interstitial O near the interface of Al2O3 on Al0.25Ga0.75N(0001), 3.8 Å into the amorphous Al2O3 from interface 1, the Ga face, (0001), of Al0.25Ga0.75N against Al2O3, bonded to 2 Al + 1 O at charge 0, bonded to 3 Al at charge -2
functional: HSE06
remark: one site in one model; a metastable level; this method missed its lab check; includes rebonding
vertical level above valence band of Al0.25Ga0.75N (charge -1 to -2): 3.77 eV
relaxation energy after the vertical transition (charge -1 to -2): 2.38 eV
mass-weighted displacement ΔQ between the charge states (-1/-2): 8.1 amu^½ Å